Computed values

optB88-vdW//r2SCAN+rVV10 predicts that an inhibitor layer of diethyl sulfide (bound by Et2S → C4H9S* + ½ H2) on bare Cu(111) surface (slab cell with a surface area of 1.48 nm²) (remark: r2SCAN+rVV10 missed its lab check on layers' densities and losses) has a reaction energy per additional molecule on increasing the coverage from 0 to 0.7 nm⁻² of -0.04 eV, a reaction energy per additional molecule on increasing the coverage from 0.7 to 1.3 nm⁻² of -0.17 eV and a reaction energy per additional molecule on increasing the coverage from 1.3 to 2 nm⁻² of -0.10 eV.
RPBE//r2SCAN+rVV10 gives an inhibitor layer of chlorotrimethylsilane (bound by SiMe3Cl → SiC3H9* + Cl*) on bare W(110) surface (slab cell with a surface area of 1.48 nm²) (remark: r2SCAN+rVV10 missed its lab check on layers' densities and losses; its electronic state is in doubt) a reaction energy per additional molecule on increasing the coverage from 0 to 0.7 nm⁻² of -0.53 eV, a reaction energy per additional molecule on increasing the coverage from 0.7 to 1.3 nm⁻² of -0.55 eV, a reaction energy per additional molecule on increasing the coverage from 1.3 to 2 nm⁻² of 0.05 eV and a reaction energy per additional molecule on increasing the coverage from 2 to 2.7 nm⁻² of 2.17 eV.